DFT results

With DD-r2SCAN, we obtain for an Ir atom occupying a Hf lattice site (Ir_{Hf}) in baddeleyite-type hafnium oxide (overall spin moment 1 μB when the defect charge is -4, 0 μB when it is -5, metastable arrangement when it is -4) (remark: it has rearranged away from the named sites; one charge is never the lowest (negative U); an unsure charge correction; the host also self-traps holes; such values missed their lab check) a vertical emission energy for radiative capture of a hole by the defect in charge state -5 of 3.87 eV and an E_abs for hole photoemission to the valence band from q = -4 (vertical) of 6.15 eV.